r2SCAN predicts that TaTiN (P4/nmm, #129) has an elastic stiffness constant C$_{33}$ of 215.4 GPa, an elastic stiffness constant C$_{44}$ of 147.0 GPa, a polycrystalline Poisson's ratio ν (Hill average) of 0.275, a longitudinal sound speed in the polycrystalline material of 5.979 km s⁻¹, a transverse sound velocity v$_t$ of the polycrystalline aggregate of 3.330 km s⁻¹ and a Debye temperature from elastic wave velocities of 473.9 K.
PBEsol predicts that MgSn$_2$As$_2$ (Cmc2$_1$, #36) (on the lattice of MgSn2Sb2) has a ⟨d$_{NN}$⟩ of 2.781 angstrom and an As-site bond distance averaged over the first neighbor shell of 3.054 angstrom.
r2SCAN gives Cu2V2Se3S3 (Pm) a density ρ of 4.935 g/cm^3, a ⟨d$_{NN}$⟩ of 2.362 angstrom, an a of 6.794 angstrom, a b of 3.298 angstrom, a c of 8.974 angstrom and an angle β between the conventional lattice vectors a and c of 109.8 °.
PBEsol gives Co$_2$NiCu (P2$_1$/m, #11) (-3% uniaxial strain along [100]) a computed E$_g$ of 0.0 eV.